Q: What does SevenNet-l3i5 (machine-learned potential) give for Au2AlBO4 (No. 82) (remark: without LO-TO splitting)?
A: The highest Γ-point phonon frequency is 896 cm^-1.

Task: estimate the DFT-HSE06 result for ilmenite MgTiO3.
Answer: calculated minimum direct band gap 5.366 eV
Measurements on MgTiO3 (R-3) find a band gap of 3.7 eV (geikielite).

Task: estimate the BEEF-vdW result for OsIn3 (No. 136).
Answer: Debye temperature from elastic constants 268.7 K

Q: What does DFT-r2SCAN give for PdSn3 (No. 64) (+1% (100) biaxial strain)?
A: The calculated Eg is 0.0 eV.

Task: estimate the PET-OMat-S (machine-learned potential) result for TiTa (No. 59) (constrained to the TiMo lattice).
Answer: bulk elastic modulus 180 GPa

Task: estimate the optB88-vdW result for V3Al (No. 63).
Answer: mean atomic volume 14 Å³/atom

Q: What does DFT-HSE06 give for Y4Au3Zn (P4/mmm)?
A: The calculated Eg is 0.0 eV.

Q: What does DFT-HSE06 give for epsilon-FeSi (P213)?
A: The mean atomic volume is 11 Å³/atom.

Task: estimate the HSE12s result for Ir5GaAl4 (No. 123) (sheared by +3% between the [110] and [001] axes).
Answer: calculated Eg 0.0 eV

Task: estimate the OFR2 result for NiRhF6 (No. 148).
Answer: net spin moment 0.4 μB per atom

Task: estimate the HSE06+D3 result for C30H18 (C2/c).
Answer: calculated Eg 1.8 eV

Task: estimate the DFT-r2SCAN result for Au9In3Bi2Sb (R3).
Answer: mean density of states in a window of roughly ±0.4 eV centred on EF 0.323 states/eV per atom

Task: estimate the r²SCAN+D3(BJ) result for W4Se5Te3 (No. 156) (-1% (0001) biaxial strain).
Answer: total energy per atom referenced to zero strain 3.006 meV atom⁻¹ and ⟨σ∥⟩ (tension positive) -2.146 GPa

Q: What does LAK give for ScIrCo2 (No. 123) (constrained to the ScIrRh2 lattice)?
A: The mean density of states in a window of roughly ±0.2 eV centred on EF is 0.518 states/eV per atom, the mean magnitude of the group velocity on the Fermi surface is 3.827 10⁵ m/s, the near-EF spin polarization is -55.66 % and the maximum spin magnetic moment on a single atom is 2.014 μB.

Task: estimate the MACE-MPA-0 (machine-learned potential) result for Ti5Mo4Ru (No. 123).
Answer: mean atomic volume 16 Å³/atom

Q: What does MACE-MPA-0 (machine-learned potential) give for MoPt3 (No. 194)?
A: The ΔEf is -0.3 eV atom⁻¹.